First-principles data

| Compound | Symmetry | Case | Theory | Result | experimental value |
|---|---|---|---|---|---|
| Mg$_6$SbAsN$_2$ | P4/mmm | carriers: holes | a calculation of masses (PBEsol's bands fitted to HSE06's, with spin-orbit coupling) | assured hole Fermi surface complexity factor (HSE06) 1.3; min[E$_{VB1}$(k) − E$_{VB2}$(k)] for the top two valence bands near the VBM (HSE06) 0.06 eV | - |
| CuCoO2 | P63/mmc | temperature: 300 | r2SCAN+U | Γ$_{4ph}$/Γ$_{total}$ of heat-carrying phonons at 300 K (r2SCAN+U, BTE) 10 %; phonon mean free path at 50% cumulative lattice thermal conductivity at 300 K (BTE, r2SCAN+U) 163.1 nm; gain in phonon thermal conductivity at 300 K with a single isotope per element (r2SCAN with a Hubbard U) 2.4 % | - |
| Zr$_5$Ir$_3$H | P6$_3$/mcm | - | a learned potential, quasi-harmonic to first order, on a structure that the potential relaxed and DFT didn't | average linear thermal expansion coefficient at 300 K (machine-learning potential) 9.1 ppm/K; average coefficient of linear thermal expansion between 300 and 1000 K from a machine-learned interatomic potential 9.8 ppm/K; average Grüneisen parameter at 300 K from a machine-learning potential 2.16; (∂P/∂T)_V at 300 K from a machine-learned interatomic potential 4.77 MPa/K; MLIP-predicted coefficient of thermal expansion α$_a$ at 300 K 7.1 ppm/K; linear thermal expansivity parallel to b at T = 300 K (machine-learned force field) 7.1 ppm/K | - |
| Ba$_2$LuAsO$_6$ | Fm$\bar{3}$m | - | hybrid DFT (HSE06) | magnetic moment per atom 0.00 μB/atom | - |
| wurtzite cobalt(II) oxide | P6$_3$mc | - | DFT (r2SCAN) | formation energy from the elements -1.11 eV per atom | CoO (Fm-3m): formation enthalpy = -240.6 kJ/mol (298 K) |
| ordered K$_{0.5}$Na$_{0.5}$PO$_3$ | P1 | - | r2SCAN+rVV10 | average volume per atom 14.2 Å³/atom | - |
| KNaNiF$_6$ | F$\bar{4}$3m | - | r2SCAN+U | formation energy from the elements -2.34 eV per atom | - |
| CaGaGe | P6$_3$/mmc | - | DFT (r2SCAN) | hyperbolic window width ΔE 0.00 eV; CIELAB chroma 2; color coordinate L* 77; CIELAB a* 1; yellowness (b*) 1; minimum plasma energy over polarizations 1.83 eV | - |